Simulation summary

Calculations on the band of the Si-O stretch of OH bonded to Si (one mode per cell) at the reacting site after the step O-HfCl3* + H2S → O-HfCl2(SH)* + HCl (earlier: HfCl4 binds at O-H and loses Cl as HCl) on hydroxylated α-cristobalite SiO2(101) (single silanols, 4.9 OH/nm²) (1.6 nm² supercell) with DFT (PBEsol) (remark: the product may have lower forms) yield a mean length of the stretching bonds of 1.624 Å. With r2SCAN+rVV10, we obtain for the etch step CF4(g) → CF2 (on 1 O) + 2 F (each on 1 Al), with the surface's O-Al formed, and O-Al parted (CF4 breaking its C-F bond) on unmodified α-Al2O3(0001) surface (surface unit cell of 1.37 nm²) a F-C distance at the transition state (a bond that the reaction breaks) of 2.37 Å and a lower bound on the transition state's imaginary frequency of 174 cm-1. Calculations on an In atom (with a share of the trapped electrons; neighbours O at 2.06, 2.13, 2.16 and 2.21 Å; nearest metal In at 3.02 Å; 2.19 Å from the defect) at an O vacancy (charge 0; the missing O was bonded to 3 In; nearest metals In at 1.8 Å, In at 1.9 Å, In at 2.2 Å, Zn at 3.4 Å and Zn at 3.5 Å) in amorphous In-Zn oxide (In:Zn = 5:1) with DFT (r2SCAN) (remark: not checked against measurements; a learned potential made the glass; it may ionize in a larger cell; includes a lasting rearrangement of the glass; with the core hole its sign may differ) yield an initial-state In 1s binding-energy shift (relative to its element's mean in the defect-free film) of 0.77 eV and an initial-state In 1s binding-energy shift (relative to the same atom without the defect) of 0.55 eV. With DFT (r2SCAN), we obtain for a Ga atom (bonded to 4 O; 3.00 Å from the defect) at interstitial H (charge -1; as a hydroxyl; nearest metals Ga at 2.3 Å, Zn at 2.4 Å, Zn at 2.6 Å, Zn at 2.7 Å and Zn at 2.9 Å) in amorphous gallium zinc oxide with an atomic Ga:Zn ratio of 1:1 (remark: not checked against measurements; a learned potential made the glass; metals trap two of the electrons; without the cell's charged background, about 0.2 eV higher per unit of positive charge; with the core hole its sign may differ) an initial-state Ga 1s binding-energy shift (relative to its element's mean in the defect-free film) of -0.16 eV and an initial-state Ga 1s binding-energy shift (relative to the same atom without the defect) of -0.05 eV.